DFT results

compound & symmetry & case & functional & remark & calculated E$_{gap}$ [eV] \\
\hline
YGaI$_{4}$ & C2/m & 2D sheet, 2 layers & HISS & - & 2.3 \\
Fr2ThI6 & P-3m1, #164 & (10-10) facet, slab thickness = 14.5 Å & HSE06 & - & 4.2 \\
Na$_{3}$Sr$_{3}$AsSb$_{2}$ & P-62m & - & DD-r²SCANH & - & 2.0 \\
FePd2Ni6 & C2/m & - & HISS & - & 0.0 \\
(110) ordered AgCl$_{0.5}$Br$_{0.5}$ surface & I-42d & 8.5 Å film & HSE06 & - & 2.8 \\
(110) CuAlGe surface & F-43m & 6.1 Å film & HSE06 & - & 0.0 \\
(100) BaFeCoP$_{2}$ surface & I-4m2 & 7.4 Å film & r2SCAN & doubtful & 0.0 \\
(100) Na$_{2}$ZnSiSe$_{4}$ surface & I-4 & 6.7 Å film & LDA & - & 2.2 \\
ZrAu$_{2}$Al & Fm-3m & - & HSE06 & - & 0.0 \\
(111) Fr$_{2}$PdBr$_{6}$ surface & Fm-3m & 18.6 Å film & HSE06 & - & 2.0 \\
(100) LaPtGa$_{3}$ surface & I4mm & 8.7 Å film & HSE06 & - & 0.0 \\
(100) K$_{3}$F$_{2}$Br surface & Immm & 10.7 Å film & HSE06 & - & 4.6 \\
ZrIr2Co & C2/m & - & HSE06 & - & 0.0 \\
Sr2Ag2Ga & C2/c & (100) surface, 10.0 Å film & HISS & - & 0.0 \\
(110) ordered MgS$_{0.5}$Se$_{0.5}$ surface & I-42d & 10.2 Å film & PBEsol+D3 & - & 2.9 \\
(001) RbBeF$_{3}$ surface & P2$_{1}$2$_{1}$2$_{1}$ & 6.3 Å film & HSE06 & - & 8.2 \\